Compound  Case  Functional  Remark  Result
amorphous SiO2 bearing 4.1 OH groups per square nanometer  C atom (in a molecule with no bond to the surface; bonded to 2 H and 2 C; one of 2 alike) of intact adsorbed BuPO3H2, 0.69 nm⁻² coverage  r2SCAN+rVV10  one small patch, and a learned potential made the glass; the surface is metastable, as it has a lower form  d_min(C–H) 1.09 Å; maximum C–H bond length 1.10 Å; bonded C–C distance 1.52 Å; z − z(top heavy atom of the adsorbate-free surface) 0.0 Å
gas-phase reaction Sb(vinyl)3 → SbH(vinyl)2 + C2H2  -  PBE0-D3(BJ)  not checked against measurements  ΔH‡_298K for a single step 293.1 kJ/mol; one-step entropy change on activation at 298 K and 1 bar 4 J/(mol K)